{"compound": "VCsTeSe2", "space_group": "P-1, No. 2", "method": "PBEsol", "bulk modulus [GPa]": 12}
{"compound": "Zn2Cu2LaBa", "space_group": "P-3m1, No. 164", "method": "HSE06", "bulk modulus [GPa]": 41}
{"compound": "SrCa2Ga", "space_group": "P4/mmm", "method": "HSE12s", "bulk modulus [GPa]": 21}
{"compound": "ReSeTe", "space_group": "Pm", "method": "HSE06+D3(BJ)", "bulk modulus [GPa]": 61}
{"compound": "CuK5SbAs", "space_group": "R3m, No. 160", "method": "PBEsol", "bulk modulus [GPa]": 18}
{"compound": "Al5WTi2", "space_group": "Pmm2, No. 25", "method": "PBEsol", "bulk modulus [GPa]": 132}
{"compound": "AuFr2Cl5", "space_group": "P4/mmm, No. 123", "method": "PBEsol", "bulk modulus [GPa]": 12}
{"compound": "AlSnMn", "space_group": "P4_2/mmc, No. 131", "method": "PBEsol", "bulk modulus [GPa]": 95}